Simulation summary

| crystal | space group | case | method | remark | density of states within about 0.4 eV of the Fermi level [states/eV per atom] |
|---|---|---|---|---|---|
| monoclinic YLaLu2B16 | Pm, #6 | - | SCAN | - | 0.107 |
| Ti4NbAl2C3 | R3m | - | WC | - | 0.349 |
| Pt2Pd3 | C2/m | - | PBEsol | doubtful | 1.592 |
| cubic rhenium trioxide | Pm-3m, #221 | - | MS2 | - | 0.219 |
| trigonal Si2CGe | P3m1, #156 | - | PBEsol | - | 0.196 |
| hexagonal Sn3Pt2 | P63/mmc, #194 | - | LDA (VWN) | - | 0.338 |
| Ge3C2S2 | P3 | Sb substituting for S (3-fold site), 1 in 8 | MS2 | - | 0.104 |
| SrCa5 | C2/m | Ba substituting for Sr, 1 in 6 | PBE | - | 1.232 |